First-principles data

freestanding (010)-oriented Hf₀.₅Zr₀.₅O₂ thin film 6 cation layers thick, cut from the ferroelectric orthorhombic Pca2_1 phase, polar axis c, Hf and Zr in alternate planes, 2×1 cell, bare, doped with 1 Ti for Hf per 53 Å² cell, dopants in the second cation layer by PBEsol on r2SCAN+rVV10 geometries (remark: the same calculation in r2SCAN+rVV10 missed its lab check) → segregation energy, E(Ti at this site) − E(Ti at film center) -0.367 eV per Ti